{"formula": "Si", "sg": "Fd-3m", "case": "Ti_Si at the (111) extrinsic stacking fault, in the q = 0 charge state", "xc": "HSE06 on r2SCAN geometries (VASP)", "remark": "not checked against measurements", "E_seg at the site nearest the fault plane, negative for binding [eV]": -0.029, "segregation energy at the lowest-energy site near the fault (negative = bound) [eV]": -0.033}
{"formula": "BN", "sg": "F-43m", "case": "lithium interstitial at a coherent twin boundary (CTB) lying on (111), rotation-type twin, total supercell charge +1", "xc": "PBEsol on r2SCAN geometries", "remark": "not checked against measurements", "minimum segregation energy over sites in the planar fault, for the side of the polar fault on which the defect has the lower energy, negative if bound to the fault [eV]": -0.635}
{"formula": "Ge", "sg": "Fd-3m", "case": "nitrogen on a germanium site at a coherent twin boundary (CTB) on (111), in the q = +1 charge state", "xc": "PBEsol on rescaled r2SCAN geometries (VASP)", "remark": "not checked against measurements", "E_seg at the site nearest the fault plane, negative for binding [eV]": -0.042, "segregation energy at the lowest-energy site near the fault (negative = bound) [eV]": -0.042}
{"formula": "W", "sg": "Im-3m", "case": "Cd replacing W at the peak of the γ-surface path for a 1/2[11-1] displacement on (112)", "xc": "RPBE on r2SCAN geometries", "remark": "not checked against measurements; the reference site may not be converged", "E_seg at the site nearest the fault plane, negative for binding [eV]": -0.952}
{"formula": "single C-for-Ti substitution 1.8 Å under the terminating Si plane of C54 TiSi2(111)", "case": "lattice parameters a < b < c, C moves off the lattice site on relaxation", "xc": "rev-vdW-DF2", "remark": "this method missed its lab check on pure metals; the clean surface is partly reconstructed; reference state: metastable, as a structure with a displaced host atom lies lower", "segregation energy E_seg with respect to the same type of site at a depth of 4.7 Å (negative if this site is favoured) [eV]": -1.14}
{"formula": "RuAl", "sg": "Pm-3m", "case": "Cr on Al's site at the antiphase boundary on (110), with a shift of 1/2[1-11], after sliding sideways from the ideal structure", "xc": "RPBE on r2SCAN geometries", "remark": "not checked against measurements; the guest's magnetic state differs between sites", "E_seg at the site nearest the fault plane, negative for binding [eV]": -0.046}
{"formula": "SiC", "sg": "P63mc", "case": "As substituting for C at the (0001) single Shockley-type stacking fault, (4,2) in Zhdanov notation,, 6H polytype, Zhdanov symbol read towards the Si-terminated face, charge state q = +1", "xc": "HSE06 on r2SCAN geometries", "remark": "not checked against measurements", "dopant segregation energy at the site closest to the fault plane, taken from the side of the polar fault with the lower dopant energy, negative values meaning segregation is favored [eV]": 0.100, "minimum segregation energy over sites near the planar fault, for the side of the polar fault on which the defect has the lower energy, negative if bound to the fault [eV]": -0.031}
{"formula": "GaAs", "sg": "F-43m", "case": "copper interstitial at an intrinsic-type stacking fault with (111) fault plane, in the q = +1 charge state", "xc": "r2SCAN (VASP)", "remark": "not checked against measurements; uncertain by about 0.005 eV from the potential step across the fault", "minimum segregation energy over sites in the planar fault, for the side of the polar fault on which the defect has the lower energy, negative if bound to the fault [eV]": -0.089}
{"formula": "NiAl", "sg": "Pm-3m", "case": "substitutional Mn on the Ni sublattice at an anti-phase boundary on (112), fault vector 1/2[11-1]", "xc": "PBEsol on r2SCAN geometries", "remark": "not checked against measurements; this method finds another magnetic state", "E_seg at the site nearest the fault plane, negative for binding [eV]": -0.314}
{"formula": "Ta in place of one Si atom 1.5 Å below the Si-terminated IrSi(011) surface", "case": "axes b < a < c", "xc": "rev-vdW-DF2", "remark": "this method missed its lab check on pure metals; a whole plane shifted sideways, so it may depend on the slab's size; reference state: a whole plane shifted sideways, so it may depend on the slab's size", "segregation energy E_seg with respect to the same type of site at a depth of 4.5 Å (negative if this site is favoured) [eV]": 0.08}
{"formula": "GaN", "sg": "P63mc", "case": "As_N at the inversion domain boundary with the IDB* structure on the (10-10) plane, in the q = 0 charge state", "xc": "PBEsol on r2SCAN geometries", "remark": "not checked against measurements", "E_seg at the site nearest the fault plane, negative for binding [eV]": 0.155, "segregation energy at the lowest-energy site near the fault (negative = bound) [eV]": -0.023}
{"formula": "Nb", "sg": "Im-3m", "case": "interstitial H at the coherent twin boundary on (112), after sliding sideways from the ideal structure", "xc": "RPBE on r2SCAN geometries", "remark": "not checked against measurements; the reference site may not be converged", "segregation energy at the lowest-energy site in the fault (negative = bound) [eV]": 0.043, "segregation energy at the lowest-energy site near the fault (negative = bound) [eV]": 0.026}
{"formula": "AlAs", "sg": "F-43m", "case": "Ti_Al at the (111) intrinsic stacking fault, in the q = +1 charge state", "xc": "PBEsol on r2SCAN geometries", "remark": "not checked against measurements", "dopant segregation energy at the site closest to the fault plane, taken from the side of the polar fault with the lower dopant energy, negative values meaning segregation is favored [eV]": -0.019}
{"formula": "single Cu-for-Co substitution 0.9 Å under the mixed Co–Si termination of CoSi(100)", "xc": "rev-vdW-DF2", "remark": "this method missed its lab check on pure metals", "segregation energy E_seg with respect to the same type of site at a depth of 4.3 Å (negative if this site is favoured) [eV]": -0.39}
{"formula": "Pt", "sg": "Fm-3m", "case": "interstitial C at the intrinsic stacking fault on (111)", "xc": "r²SCAN", "remark": "not checked against measurements", "segregation energy at the lowest-energy site in the fault (negative = bound) [eV]": -0.207}
{"formula": "Ru", "sg": "P63/mmc", "case": "substitutional Mn solute on the Ru site at the (0001) deformation fault (I2)", "xc": "PBEsol on r2SCAN geometries", "remark": "not checked against measurements; this method finds another magnetic state", "E_seg at the site nearest the fault plane, negative for binding [eV]": -0.012}
{"formula": "Cu", "sg": "Fm-3m", "case": "Ca replacing Cu at the peak of the γ-surface path for a 1/6[11-2] displacement on (111)", "xc": "r²SCAN", "remark": "not checked against measurements", "E_seg at the site nearest the fault plane, negative for binding [eV]": -0.202, "Δγ per 1% of sites (dilute random solution estimate) [mJ/m²]": -11.0}
{"formula": "ScSi(010) slab with one B atom substituted at the Si site 0.4 Å below its Sc-terminated surface", "case": "axes c < a < b", "xc": "rev-vdW-DF2", "remark": "this method missed its lab check on pure metals; run without spin, though it may be magnetic; reference state: run without spin, though it may be magnetic", "segregation energy E_seg with respect to the same type of site at a depth of 5.4 Å (negative if this site is favoured) [eV]": -0.07}
{"formula": "WSi2", "sg": "I4/mmm", "case": "nickel on the tungsten sublattice at the (110) stacking fault, fault vector 1/4[1-11]", "xc": "PBEsol on r2SCAN geometries", "remark": "not checked against measurements", "E_seg at the site nearest the fault plane, negative for binding [eV]": 0.378, "segregation energy at the lowest-energy site near the fault (negative = bound) [eV]": -0.347}
{"formula": "GaP", "sg": "F-43m", "case": "Ca on Ga's site at the antiphase boundary on (110), after sliding sideways from the ideal structure, charge -1", "xc": "HSE06 on r2SCAN geometries (VASP)", "remark": "not checked against measurements; the reference site may not be converged", "E_seg at the site nearest the fault plane, negative for binding [eV]": 0.464, "segregation energy at the lowest-energy site near the fault (negative = bound) [eV]": -0.340}
{"formula": "Ti", "sg": "P63/mmc", "case": "B interstitial at the (0001) I2 stacking fault", "xc": "r²SCAN", "remark": "not checked against measurements; the reference site may not be converged", "segregation energy at the lowest-energy site in the fault (negative = bound) [eV]": -0.493}
{"formula": "GaSb", "sg": "F-43m", "case": "C on Sb's site at the intrinsic stacking fault on (111), charge -1", "xc": "PBEsol on r2SCAN geometries", "remark": "not checked against measurements", "dopant segregation energy at the site closest to the fault plane, taken from the side of the polar fault with the lower dopant energy, negative values meaning segregation is favored [eV]": 0.073, "minimum segregation energy over sites near the planar fault, for the side of the polar fault on which the defect has the lower energy, negative if bound to the fault [eV]": 0.028}
{"formula": "InN", "sg": "P63mc", "case": "Sc substituting for In at the I1 intrinsic stacking fault on (0001), in the q = 0 charge state", "xc": "HSE06 on r2SCAN geometries", "remark": "not checked against measurements", "E_seg at the site nearest the fault plane, negative for binding [eV]": 0.018, "segregation energy at the lowest-energy site near the fault (negative = bound) [eV]": 0.001}
{"formula": "Rh", "sg": "Fm-3m", "case": "Re replacing Rh at the peak of the γ-surface path for a 1/6[11-2] displacement on (111)", "xc": "RPBE on r2SCAN geometries", "remark": "not checked against measurements", "E_seg at the site nearest the fault plane, negative for binding [eV]": 0.100, "segregation energy at the lowest-energy site near the fault (negative = bound) [eV]": -0.097}
{"formula": "InP", "sg": "F-43m", "case": "thallium on an indium site at a coherent twin boundary (CTB) on (111), rotation-type twin, total supercell charge 0", "xc": "HSE06 on r2SCAN geometries (VASP)", "remark": "not checked against measurements", "E_seg at the site nearest the fault plane, negative for binding [eV]": -0.001}
{"formula": "Zr", "sg": "P63/mmc", "case": "interstitial O at the I2 stacking fault on (0001)", "xc": "RPBE on r2SCAN geometries", "remark": "not checked against measurements", "segregation energy at the lowest-energy site in the fault (negative = bound) [eV]": -0.034}
{"formula": "InAs", "sg": "F-43m", "case": "substitutional Al on the In sublattice at an anti-phase boundary on (110), with an in-plane translation away from the ideal structure, q = 0", "xc": "HSE06 on r2SCAN geometries", "remark": "not checked against measurements; the reference site may not be converged", "E_seg at the site nearest the fault plane, negative for binding [eV]": 0.186, "segregation energy at the lowest-energy site near the fault (negative = bound) [eV]": 0.057}
{"formula": "ZnSe", "sg": "F-43m", "case": "sulfur on a selenium site at a coherent twin boundary (CTB) on (111), rotation-type twin, total supercell charge 0", "xc": "PBEsol on r2SCAN geometries", "remark": "not checked against measurements", "E_seg at the site nearest the fault plane, negative for binding [eV]": 0.001, "segregation energy at the lowest-energy site near the fault (negative = bound) [eV]": 0.000}
{"formula": "Mo", "sg": "Im-3m", "case": "Pb replacing Mo at the peak of the γ-surface path for a 1/2[11-1] displacement on (112)", "xc": "PBEsol on r2SCAN geometries", "remark": "not checked against measurements", "E_seg at the site nearest the fault plane, negative for binding [eV]": -1.108}
{"formula": "AlP", "sg": "F-43m", "case": "P vacancy at an intrinsic stacking fault on the (111) plane, in the q = +1 charge state", "xc": "PBEsol on rescaled r2SCAN geometries (VASP)", "remark": "not checked against measurements; uncertain by about 0.005 eV from the potential step across the fault", "dopant segregation energy at the site closest to the fault plane, taken from the side of the polar fault with the lower dopant energy, negative values meaning segregation is favored [eV]": 0.026, "minimum segregation energy over sites near the planar fault, for the side of the polar fault on which the defect has the lower energy, negative if bound to the fault [eV]": 0.018}
{"formula": "Al", "sg": "Fm-3m", "case": "Ir_Al at the (111) intrinsic stacking fault", "xc": "r2SCAN (VASP)", "remark": "not checked against measurements; a relaxation didn't converge; the reference site may not be converged", "E_seg at the site nearest the fault plane, negative for binding [eV]": 0.088, "segregation energy at the lowest-energy site near the fault (negative = bound) [eV]": -0.075}
{"formula": "Au", "sg": "Fm-3m", "case": "Ni replacing Au at the peak of the γ-surface path for a 1/6[11-2] displacement on (111)", "xc": "r²SCAN", "remark": "not checked against measurements", "E_seg at the site nearest the fault plane, negative for binding [eV]": 0.085, "segregation energy at the lowest-energy site near the fault (negative = bound) [eV]": 0.005, "Δγ per 1% of sites (dilute random solution estimate) [mJ/m²]": 2.1}